Within r2SCAN with independent particles and HSE06's gap, CdHg2Te3 (space group Imm2) is found to have a spread of the absorption onset energy E_onset between polarisations of 0.01 eV, an ε∞ (IPA) of 10.41, a photovoltaic efficiency limit for an absorber thickness of 500 nm of 17.2 % and an optical absorption coefficient α at 589 nm of 11.89 per μm.
Within phonons at Γ and the response to a field (r2SCAN), wurtzite-derived Zn2PN3 is found to have an εs (AMSET input) of 10.4 and an effective polar phonon energy of 78 meV.